{"compound": "Cu", "space_group": "Fm-3m", "system": "cleavage through a sheet of interstitial F in the (100) plane, 3.92 F per nm² or 1 per 4 primitive cells of the plane, neutral cell, cut between atomic planes 1.79 Å apart", "method": "r2SCAN+rVV10 on r2SCAN geometries", "remark": "not checked against measurements", "segregation energy per F atom from the bulk to the relaxed fracture surface (negative for an embrittler) [eV]": -3.53, "relative change in relaxed work of separation with respect to the pure crystal [%]": -54.4, "ideal work of separation to form two relaxed surfaces [J/m2]": 1.856}